1. hexagonal La3AgSiS7 in P63: DFT-r2SCAN modulus of elasticity in shear 34 GPa, Young's modulus 87 GPa
2. Fe7Sc(PO4)8 in P1: r²SCAN+U modulus of elasticity in shear 12 GPa, Young's modulus 21 GPa
3. tetragonal CaPt3Ge in P4mm: DFT-r2SCAN modulus of elasticity in shear 53 GPa, Young's modulus 141 GPa
4. cubic Gd3TlO in Pm-3m: DFT-r2SCAN modulus of elasticity in shear 46 GPa, Young's modulus 116 GPa